With DFT-r2SCAN, we obtain for a-InGaZnO (In:Ga:Zn = 10:1:1) with one O atom replaced by N (EF = EC, μ = ½E(N2) and ½E(O2), site with original d(O–Ga) = 1.83 Å, d(O–Zn) = 1.94 Å, d(O–In) = 2.13 Å) (remark: a learned potential made the glass; not checked against measurements, and a related check on crystals missed; one site in one model; may include the glass's own relaxation) an E_form, charge state +1 of 4.94 eV and an E_form, charge state -1 of 5.05 eV. With DD-PBE0, we obtain for O vacancy in amorphous In–Ga–O with a cation ratio In:Ga of 1:1 (site-averaged, Fermi level at the conduction band minimum (n-type limit), ½O2 reference) (remark: a learned potential made the glass; not checked against measurements) an E_form, charge state +2 of 3.88 eV. With optB88-vdW//rev-vdW-DF2, we obtain for cyclo[C(CH2CH3)CH2CHCHCHCH] adsorbed on Ru(0001) (remark: the same calculation in rev-vdW-DF2 missed its lab check) an E_f (vs. CH4(g), H2(g)) of 5.07 eV. With DD-PBE0, we obtain for interstitial F in amorphous In-Ga oxide (In:Ga = 2:1) (at a site where it rests at charge -1 as a fluoride ion, with F bonded to In at 2.13 Å, In at 2.25 Å, In at 2.45 Å, Fermi level at the conduction band minimum, against ½F2) (remark: a learned potential made the glass; not checked against measurements; one site in one model) an E_form, charge state -1 of -3.24 eV. With DFT-HSE06, we obtain for N occupying the oxygen site in a-InGaZnO4 (O site with Zn–O = 1.91 Å and In–O = 2.16, 2.16, 2.29 Å before defect formation, EF = E_CBM, chemical potentials from ½N2 and ½O2) (remark: a learned potential made the glass; not checked against measurements, and a related check on crystals missed; one site in one model) an E_form, charge state +1 of 6.30 eV and an E_form, charge state -1 of 3.95 eV. With r2SCAN+rVV10//rev-vdW-DF2, we obtain for star-C4 adsorbed on Al/Co-terminated CoAl(110) (star-C4: three bare carbon atoms around a fourth) (remark: the same calculation in rev-vdW-DF2 missed its lab check; the energy of spin polarization is rev-vdW-DF2's; the program warned about an electronic state; the slab's lower magnetic state isn't used) an E_f (vs. CH4(g), H2(g)) of 8.39 eV. Calculations on CH3C(CH)O* on Mo(321) with r2SCAN+rVV10//rev-vdW-DF2 (remark: the same calculation in rev-vdW-DF2 missed its lab check) yield a reaction energy to form it from the gases CH4, H2O and H2 of 1.22 eV. Calculations on SiOCH(CH2N(CH3)2)(CH3) adsorbed on Ni/Si-terminated NiSi(111) with rev-vdW-DF2 (remark: this method missed its lab check) yield a formation energy relative to CH4(g), NH3(g), H2O(g), SiH4(g) and H2(g) of 1.89 eV. Calculations on the F dopant at the O site of amorphous Ga-Zn-O with cation ratio Ga:Zn = 2:1 (O site, originally CN = 3 with r(O–Ga) = 1.81, 1.88 Å and r(O–Zn) = 1.99 Å, EC − EF = 0, w.r.t. ½F2 and ½O2) with HSE06 (relaxed in HSE06) (remark: a learned potential made the glass; not checked against measurements; one site in one model) yield an E_form, charge state +1 of 0.20 eV and an E_form, charge state -1 of 0.20 eV. With optB88-vdW//rev-vdW-DF2, we obtain for H adatom on Ir(111) precovered with 7.8 O atoms per nm² (surface cell area 1.03 nm²) (remark: the same calculation in rev-vdW-DF2 missed its lab check on clean surfaces) a formation energy with H2(g) as the reference state of -0.03 eV and a weakening of adsorption relative to the clean surface (positive if weaker) of 0.44 eV. With r2SCAN+rVV10//rev-vdW-DF2, we obtain for SiHN(CH3)2 adsorbed at the Ni-terminated (100) face of δ-Ni2Si, with axes b < a < c (remark: the same calculation in rev-vdW-DF2 missed its lab check) a formation energy w.r.t. CH4(g) + NH3(g) + SiH4(g) + H2(g) of -0.30 eV. Calculations on PF2 adsorbed on Al-terminated RuAl(100) with r2SCAN+rVV10//rev-vdW-DF2 (remark: the same calculation in rev-vdW-DF2 missed its lab check; some starts fell apart, so it may be short-lived) yield a reaction energy to form it from the gases HF, PH3 and H2 of -1.51 eV.